formula & symmetry & system & theory & remark & calculated band gap [eV] \\
\hline
HMnOI & Pmc21 & -1% biaxial strain in the (010) plane & PBEsol & - & 1.18 \\
C$_{4}$H$_{10}$Se & P1, no. 1 & biaxial ε$_{∥}$ = +0.5%, (010) plane & DD-r2SCANH & - & 6.59 \\
La$_{3}$Ni$_{2}$S$_{6}$ & I4/mmm, no. 139 & biaxial ε$_{∥}$ = -2.4%, (001) plane & r2SCAN+rVV10+SOC & - & 0.00 \\
Cd$_{2}$Pb & Fm$\bar{3}$m, no. 225 & fixed Mg$_{2}$Pb cell & LDA & - & 0.00 \\
LuPo (lutetium polonide) & R$\bar{3}$m, no. 166 & - & r2SCAN & - & 0.00 \\
CoTe$_{4}$Ti$_{2}$ & C2/m, no. 12 & - & r2SCAN & - & 0.00 \\
Cd$_{6}$OTe$_{5}$ & P3m1, no. 156 & - & PBEsol & doubtful: the gap is so narrow that the bands may be crossed or inverted & 0.03 \\
Ag$_{2}$Cl$_{4}$CuLi & Fmm2, no. 42 & - & GFN1-xTB (tight binding) & - & 2.23 \\
MgPbSe$_{2}$ & Pmc2$_{1}$, no. 26 & fixed PbCdSe$_{2}$ cell & HSE06 & - & 2.50 \\
CoSe$_{8}$V$_{4}$ & C2/m, no. 12 & fixed Ti$_{4}$CoSe$_{8}$ cell & HSE06 & - & 0.00 \\
Al$_{3}$B$_{5}$N$_{8}$ & P$\bar{6}$m2, no. 187 & at a pressure of 2 GPa & LDA & doubtful: the cells may differ in a second way, such as a distortion that only some of them made, so their differences needn't come from the stated change & 0.00 \\
IrSbTe & Pmn2$_{1}$, no. 31 & - & r2SCAN & doubtful: the gap is so narrow that the bands may be crossed or inverted & 0.03 \\
CSe$_{2}$ (carbon diselenide) & Pnma, no. 62 & - & HSE06+D3 & - & 3.22 \\
Ba2CdSe2F2 & P-4m2 & - & WC & - & 1.85 \\
C$_{3}$FeS$_{6}$Ta$_{6}$ & C2/m, no. 12 & - & HSE06 & - & 0.00 \\
CdCu$_{2}$GeTe$_{4}$ & Ama2, no. 40 & - & HSE06 & - & 0.00 \\
Be$_{3}$Ge$_{4}$MgP$_{8}$ & C2, no. 5 & biaxial ε$_{∥}$ = -2.25%, (001) plane & TASK & - & 1.33 \\
Co$_{4}$Cu$_{5}$Pt & P3m1, no. 156 & - & PBEsol & - & 0.00 \\
HoIn2O4Cl & P4/mmm & - & HSE06 & doubtful & 1.51 \\
CdPb$_{4}$S$_{3}$Se$_{2}$ & R3m, no. 160 & - & vdW-DF & - & 0.75 \\
NbO$_{10}$SbTa$_{2}$ & Pm, no. 6 & biaxial ε$_{∥}$ = +4.5%, (010) plane & PBE0@PBE & - & 3.89 \\
SSeSi$_{4}$Te$_{2}$Zr$_{4}$ & I4mm, no. 107 & - & HSE06 & - & 0.00 \\
GeSi$_{5}$ & P$\bar{3}$m1, no. 164 & uniaxially strained by -2% along [0001] & HSE06@PBE & - & 0.87 \\
C18H12CuS12 & P-1 & - & TM & - & 0.00 \\